First-principles data

## Au₃Mg (I4/mmm, tetragonal), +2% [001] uniaxial strain, lateral dimensions fixed
DFT (PBEsol) results
density of states within about 0.2 eV of the Fermi level: 0.304 states/eV per atom
mean Fermi velocity: 11.17 10⁵ m/s
energy relative to the unstrained cell: 3.265 meV/atom
uniaxial stress, positive in tension: 3.187 GPa